First-principles data

We ran r²SCAN on V_O–H complex with a single H in low-density a-InGaZnO4 (density 5.24 g/cm³) (q = +1, H–Zn = 1.85 Å, H–In = 1.86 Å, nearest O at 2.73 Å from H) (remark: a learned potential made the glass; this method's wavenumbers just missed their lab check) and found that its top harmonic frequency among the H vibrations is 1350 cm⁻¹ and its Bader charge on H is -0.41 e. We ran r2SCAN on r2SCAN+rVV10 geometries on reacted MeSH (split into CH3S (on Ru) and H (on Ru)) on clean (110)-oriented RuAl surface (adsorbed at an areal density of 1.00/nm²) (remark: other products may be lower) and found that its work function after adsorption is 4.36 eV. We ran GGA-PBEsol on the band of the antisymmetric Al-F stretch of F bonded to two Al (mixed with the motion of the slab's own bonds; skeletal bend at Al bonded to three F and three O; the lower in wavenumber of 2 such; 8 modes per cell) on fluorinated α-Al2O3(0001), with 15.3 bridging F per nm² (1.4 nm² cell) (remark: such values missed their lab check in r2SCAN+rVV10; less sure, as it couples to atoms that were held) and found that its ω_harm (intensity-weighted mean) is 491 cm⁻¹. When a Si dangling bond (backed by three C) near the interface of SiO2 on the polar faces of 4H-SiC (0.8 Å into the 4H-SiC from interface 1, the Si face, (0001), of 4H-SiC against SiO2, Fermi level at the VBM of 4H-SiC, against H2 molecules) is calculated with r²SCAN (remark: one site in one model; not checked against measurements), the E^f (q = +1), H-passivated site as reference is 0.04 eV, the E^f (q = 0), H-passivated site as reference is 1.31 eV and the E^f (q = -1), H-passivated site as reference is 3.98 eV. When one nitrogen atom captured by a single vacancy in Nb (space group Im-3m) (N coordinated by 6 Nb, vacancy formation energy included, N referenced to gas-phase N2) is calculated with r2SCAN+rVV10 on rescaled r2SCAN geometries (remark: not checked against measurements), the heat of solution without zero-point correction is -0.33 eV and the E_sol incl. r2SCAN ZPE is -0.31 eV. We ran r²SCAN on S substituting for Co at the Σ5 (310)[001] symmetric tilt grain boundary in fluorite CoSi2 (solute coverage 1.12 atoms/nm²) (remark: not checked against measurements; a lower structure may exist; a lower, rearranged form isn't counted) and found that its segregation energy relative to the equivalent site in bulk CoSi2 (negative if bound), most stable site is -0.48 eV. When an intermediate formed when CrO2Cl2 undergoes gas-phase ligand exchange with BH3 to yield CrH(O)2Cl and BH2Cl (singlet, with both the reactant and the product bonds) is calculated with ωB97M-V//ωB97X-D3(BJ) (remark: not checked against measurements), the relative enthalpy at 298 K (vs. separated reactants) is -41.3 kJ mol⁻¹. When the reaction Hf(NMe2)4 → Hf(NMe2)3* + NMe2* (Hf(NMe2)4 = tetrakis(dimethylamido)hafnium) at a full inhibitor layer of iodoethane (bound by EtI → C2H5* + I*; 2.7 per nm²), less one molecule per cell, on clean Cu(111) surface (supercell area of 1.48 nm²) is calculated with optB88-vdW//r2SCAN+rVV10 (remark: not checked against measurements; the inhibitors move aside, over an unknown barrier), the E_TS − E(separated reactants) is 0.16 eV, the activation barrier relative to the adsorbed state is 1.38 eV and the energy change of reaction from isolated reactants to adsorbed products is 0.10 eV. When a chlorine interstitial in w-AlN (q = +1, without phonon-carrier scattering, orientational average) is calculated with HSE06 (partly with r2SCAN force constants) + T-matrix and Boltzmann transport (remark: the same calculation in r2SCAN missed its lab check on dopants that give free carriers; the defect's scattering is probably a little low), the lattice thermal conductivity at room temperature for a defect concentration of 1 × 10¹⁷ cm⁻³ is 339 W/m·K, the phononic thermal conductivity at room temperature with 1 × 10¹⁸ defects per cubic centimeter is 329 W/m·K, the k_L (300 K, defect conc. 1e19 cm⁻³) is 268 W/m·K, the lattice thermal conductivity κ_L (300 K, 1e20 defects/cm³) is 130 W/m·K and the lattice thermal conductivity at room temperature for a defect concentration of 1 × 10²¹ cm⁻³ is 42.0 W/m·K. We ran HSE06 on r2SCAN+rVV10 geometries on HfO2 in the polar orthorhombic Pca2_1 phase ((001) orientation, +2% biaxial strain, uniform P reversal, +P → tetragonal → -P) (remark: the tetragonal structure is no minimum here, so the path may pass by others) and found that its calculated bandgap (at the transition state) is 6.35 eV. We ran optB88-vdW//rev-vdW-DF2 on the reaction Mo((CH3)3CN)2Cl2* → Mo(CH3C(CH2)(CH3)N)((CH3)3CN)Cl2* + H* on Mo(110) precovered with 6.8 N per nm² (A = 1.75 nm²) (remark: the same calculation in rev-vdW-DF2 missed its lab check on clean surfaces' barriers; the surface itself rearranges; the layer rearranges into a higher form than its reference, and a lower one may exist; the clean surface's cell may differ in width) and found that its E_TS(covered) − E_TS(clean), both relative to the gas phase is 2.45 eV. We ran transition-state theory on rev-vdW-DF2//r2SCAN+rVV10 on methoxo(methyl)bis(methylcyclopentadienyl)hafnium adsorbed on a full inhibitor layer of bis(dimethylamino)dimethylsilane (bound by SiMe2(NMe2)2 → SiC6H17N2* + ½ H2; 1.9 per nm²), less one molecule per cell, on clean Ru(0001) surface (supercell area of 1.57 nm²) (remark: not checked against measurements; with estimated vibrations) and found that its activation energy for molecular desorption from the Arrhenius equation at 250 °C is 1.28 eV, its log10(k_des/s⁻¹) for molecular desorption at 150 °C is 6.1, its log10(k_des/s⁻¹) for molecular desorption at 250 °C is 9.0 and its log10(k_des/s⁻¹) for molecular desorption at 350 °C is 11.0. When gaseous Mo(tBu)Cl5 (name: (tert-butyl)pentachloromolybdenum) is calculated with ωB97M-V//ωB97X-D3(BJ), the Cl 3p contribution to the orbital from which the electron is removed in vertical ionisation is 39 %, the Mo 4d contribution to the orbital from which the electron is removed in vertical ionisation is 28 %, the C 2p contribution to the orbital from which the electron is removed in vertical ionisation is 24 %, the H 1s contribution to the orbital from which the electron is removed in vertical ionisation is 6 % and the √⟨r²⟩ of the orbital emptied upon vertical ionization is 2.2 Å. We ran binary-encounter-Bethe (BEB) theory on Hartree-Fock orbitals with an ωB97M-V threshold on gaseous Se(NMe2)(OH) (name: (dimethylamido)(hydroxo)selenium) (remark: not checked against measurements) and found that its total electron impact ionisation cross-section at 10 eV is 0.311 Å², its total electron impact ionisation cross-section at 12 eV is 0.920 Å², its total electron impact ionisation cross-section at 15 eV is 2.03 Å², its total electron impact ionisation cross-section at 20 eV is 4.65 Å², its total electron impact ionisation cross-section at 30 eV is 8.72 Å² and its total electron impact ionisation cross-section at 50 eV is 12.2 Å². When a Ga atom (with a share of the trapped electrons; neighbours O at 1.84, 1.86 and 1.91 Å; nearest metal Zn at 2.57 Å; 1.65 Å from the defect) at an O vacancy (charge 0; the missing O was bonded to 2 Ga and 1 Zn; nearest metals Zn at 1.6 Å, Ga at 1.6 Å, Ga at 1.6 Å, Ga at 3.1 Å and Ga at 3.3 Å) in amorphous multicomponent oxide with In, Ga and Zn cations in a mole ratio of 1:2:1 is calculated with HSE06 ΔSCF on r2SCAN geometries (remark: not checked against measurements; a learned potential made the glass), the Ga 2p core-level shift (CLS) from the mean Ga binding energy in the pristine film is -0.04 eV. We ran r2SCAN-D4/SMD//B3LYP-D4 on SiHF-Si bond cleavage on model Si(100) (edge of a Si10 cage, H caps, etchant: HF2⁻, solvent: water) (with 3 extra explicit water molecules and 1 M etchant, via an associative route) (remark: this method missed its lab check; no saddle was found, so a constrained structure stands in for it) and found that its activation free energy from the separated reactants to the first transition state (Si–F bond formation) at 25 °C is 36.9 kJ mol⁻¹. When one N2 molecule in ZrO2 in the amorphous state (single-cell bottleneck, center-to-nearest-atom distance 1.51 Å in the pristine glass, closest approach 2.03 Å between N and O) is calculated with r2SCAN+rVV10 (remark: not checked against measurements; a learned potential made the glass; for the intact gas, which may also react with the glass; one of the path's saddles is unconfirmed, so the barrier may be too low; a lower path may be missing), the gas permeation barrier, taken as the maximum insertion energy along the easiest path through the glass with respect to the free gas is 4.98 eV, the diffusion energy barrier ΔE_diff (top of the easiest pathway through the glass, with the lowest-energy site as zero) is 3.40 eV and the zero-point energy (ZPE) correction to the energy barrier for permeation is 0.08 eV. When gaseous TaH3 (name: tantalum trihydride) is calculated with binary-encounter-Bethe (BEB) theory on Hartree-Fock orbitals with an ωB97M-V threshold (remark: not checked against measurements; Hartree-Fock's electronic state may differ from DFT's), the total electron impact ionisation cross-section at 8 eV is 0.0120 Å², the total electron impact ionisation cross-section at 10 eV is 0.453 Å², the total electron impact ionisation cross-section at 12 eV is 0.957 Å², the total electron impact ionisation cross-section at 15 eV is 2.32 Å², the total electron impact ionisation cross-section at 20 eV is 4.24 Å² and the total electron impact ionisation cross-section at 30 eV is 6.24 Å². We ran r2SCAN+rVV10 on the etch step (*O)(*Si)(*SiH)SiF + HF(g) → (*Si)(*SiH)SiF2···*OH (HF adding across the Si-O back bond; O inserted in one of its back bonds) on H-terminated Si(100)-(2×1) (one H per dimer atom) (in-plane cell area of 1.18 nm²) (remark: not checked against measurements) and found that its reactant adsorption energy (negative if bound) is -0.41 eV, its E(product) − E(separated reactants) is 0.35 eV and its ΔE_rxn (separated reactants → product, best site found) is 0.10 eV. We ran ωB97X-D3(BJ) on gaseous GeMe(CF3)⁻ (doublet, anion of: methyl(trifluoromethyl)germanium) and found that its Hirshfeld charge on Ge is -0.31 e, its Hirshfeld charge of the methyl ligand is -0.28 e, its Hirshfeld (stockholder) charge of the trifluoromethyl moiety is -0.41 e, its net Hirshfeld spin population at the Ge site is 0.83, its Hirshfeld spin population ρ_s(CH₃) is 0.08 and its spin population on CF₃ (Hirshfeld) is 0.09. When the gas-phase dissociation Ta(CH2Ph)Cl4 → TaCl4 + CH2Ph is calculated with B2GP-PLYP-D3(BJ)//ωB97X-D3(BJ) (remark: not checked against measurements; spin-contaminated), the energy required to break the bond at T = 0 K is 2.41 eV. We ran rev-vdW-DF2//r2SCAN+rVV10 on the reaction [S]* + Hf(NEtMe)4 → NEtMe* + [S]Hf(NEtMe)3* (Hf(NEtMe)4 = tetrakis(ethylmethylamido)hafnium) at a full inhibitor layer of butanethiol (bound by BuSH → C4H9* + S* + ½ H2; 2.7 per nm²) on clean W(110) surface (supercell area of 1.48 nm²) (remark: not checked against measurements; an unconfirmed saddle; its electronic state is in doubt) and found that its activation barrier relative to the adsorbed state is 1.74 eV. When dissociative electron ionisation of isolated H3PO3 (products: HOPHO, OH⁺, 2 e⁻) (parent molecule: phosphonic acid) is calculated with B2GP-PLYP-D3(BJ)//ωB97X-D3(BJ) (remark: not checked against measurements), the reaction threshold energy from thermochemistry at 0 K is 17.93 eV. We ran PBE0-D3(BJ)//ωB97X-D3(BJ) on the dissociation of RuOCl3 into RuOCl2 and Cl in the gas phase (remark: not checked against measurements; a ground state's spin is unsure) and found that its energy required to break the bond at T = 0 K is 2.40 eV.